{"formula": "RhPt₂Au", "sg": "No. 123", "xc": "r²SCAN", "ħω_p [eV]": 6.39, "Fermi-surface rms average of vF [×10⁵ m/s]": 5.61, "bulk resistivity × electron mean free path [×10⁻¹⁶ Ω m²]": 7.72, "minimum unscreened plasma frequency [eV]": 5.82, "maximum plasma energy ħω_p [eV]": 6.66, "resistivity–mean free path product along the best axis [×10⁻¹⁶ Ω m²]": 6.94}
{"formula": "ytterbium oxide selenide (Yb₂O₂Se)", "sg": "No. 164", "xc": "r²SCAN", "ħω_p [eV]": 1.67, "Fermi-surface rms average of vF [×10⁵ m/s]": 1.30, "bulk resistivity × electron mean free path [×10⁻¹⁶ Ω m²]": 35.2, "minimum unscreened plasma frequency [eV]": 0.82, "maximum plasma energy ħω_p [eV]": 1.96, "resistivity–mean free path product along the best axis [×10⁻¹⁶ Ω m²]": 30.0}
{"formula": "Sc5NiRu4", "sg": "P4/mmm", "xc": "r²SCAN", "ħω_p [eV]": 5.54, "Fermi-surface rms average of vF [×10⁵ m/s]": 6.00, "bulk resistivity × electron mean free path [×10⁻¹⁶ Ω m²]": 10.4, "minimum unscreened plasma frequency [eV]": 5.51, "maximum plasma energy ħω_p [eV]": 5.59, "resistivity–mean free path product along the best axis [×10⁻¹⁶ Ω m²]": 10.4}
{"formula": "Ta₂NbMo", "sg": "No. 123", "xc": "r²SCAN", "ħω_p [eV]": 7.77, "Fermi-surface rms average of vF [×10⁵ m/s]": 6.03, "bulk resistivity × electron mean free path [×10⁻¹⁶ Ω m²]": 5.39, "minimum unscreened plasma frequency [eV]": 7.66, "maximum plasma energy ħω_p [eV]": 7.82, "resistivity–mean free path product along the best axis [×10⁻¹⁶ Ω m²]": 5.23}
{"formula": "NiRhIn₂", "sg": "No. 123", "xc": "r²SCAN", "ħω_p [eV]": 5.73, "Fermi-surface rms average of vF [×10⁵ m/s]": 5.91, "bulk resistivity × electron mean free path [×10⁻¹⁶ Ω m²]": 9.58, "minimum unscreened plasma frequency [eV]": 4.40, "maximum plasma energy ħω_p [eV]": 6.29, "resistivity–mean free path product along the best axis [×10⁻¹⁶ Ω m²]": 7.88}
{"formula": "Ca₃La₃Ni₄", "sg": "No. 38", "xc": "r²SCAN", "ħω_p [eV]": 2.07, "Fermi-surface rms average of vF [×10⁵ m/s]": 2.39, "bulk resistivity × electron mean free path [×10⁻¹⁶ Ω m²]": 29.8, "minimum unscreened plasma frequency [eV]": 1.85, "maximum plasma energy ħω_p [eV]": 2.23, "resistivity–mean free path product along the best axis [×10⁻¹⁶ Ω m²]": 25.8}
{"formula": "PdPtCu₁₄", "sg": "No. 38", "xc": "r²SCAN", "ħω_p [eV]": 6.06, "Fermi-surface rms average of vF [×10⁵ m/s]": 7.22, "bulk resistivity × electron mean free path [×10⁻¹⁶ Ω m²]": 10.4, "minimum unscreened plasma frequency [eV]": 5.53, "maximum plasma energy ħω_p [eV]": 6.47, "resistivity–mean free path product along the best axis [×10⁻¹⁶ Ω m²]": 9.72}
{"formula": "La12CuIn3", "sg": "P4/mmm", "xc": "r²SCAN", "ħω_p [eV]": 2.79, "Fermi-surface rms average of vF [×10⁵ m/s]": 2.89, "bulk resistivity × electron mean free path [×10⁻¹⁶ Ω m²]": 20.5, "minimum unscreened plasma frequency [eV]": 2.45, "maximum plasma energy ħω_p [eV]": 2.95, "resistivity–mean free path product along the best axis [×10⁻¹⁶ Ω m²]": 18.4}